Calculated properties

Calculations on a neutral S interstitial in Cd$_{4}$Hg$_{2}$S$_{5}$Te in P1 (24 atoms per supercell, pure elements as reference) with PET-OMat-S (machine-learned potential) yield a formation energy of 1.15 eV.
Calculations on the neutral C interstitial in Zn-Al compound ZnAl$_{2}$ in P$\bar{3}$m1 (zinc-rich, 24 atoms/cell) with DFT (PBEsol) (remark: doubtful) yield a formation energy of 1.37 eV.
With PBE+D4, we obtain for a neutral In interstitial in In4Se3S in P3m1 (32-atom cell, from the pure elements) (remark: doubtful: it includes the strain energy of another functional's geometry) a formation energy of 1.39 eV.
With SevenNet-0 (machine-learned potential), we obtain for a neutral Se vacancy in NaLaOSe in R3m (28 atoms per supercell, pure elements as reference) a formation energy of 2.76 eV.